First-principles data

* wurtzite AlN, Si_Al-Vac_Al pair, charge 0, spin 1, about C1 symmetry, nucleus: Al with 4 N at 1.87 to 1.89 Å, 1.89 Å from the atom with the most spin: PBEsol on HSE06 geometries (remark: the isotropic part lacks core polarization) isotropic component of the aluminum-27 hyperfine interaction -10.1 MHz, ²⁷Al dipolar hyperfine coupling b (A∥ = a_iso + 2b) 0.61 MHz